Computed values

A surface Hf atom (bonded to 6 O; 0.9 Å below the adsorbate-free surface's top heavy atom) beside reacted Si2H6 (split into H5Si2 (on Hf and O) and H (on Hf)) on pristine (001) facet of m-HfO2 (coverage 0.95 per nm²) was studied in r²SCAN on r²SCAN+rVV10 geometries (remark: the surface is metastable, as it has a lower form; other products may be lower), where its Bader charge of Hf (ground state) equals 2.63 e and its Bader charge of Hf (with the core hole, counting its charge) equals 2.77 e.